Computed values

1. ordered Hg0.75Zn0.25Se0.25Te0.75 (R3m): PBEsol incompressibility 45 GPa
2. Ca2Au (Cmce): r²SCAN+SOC N(E) within ~0.2 eV of EF 0.769 states/eV per atom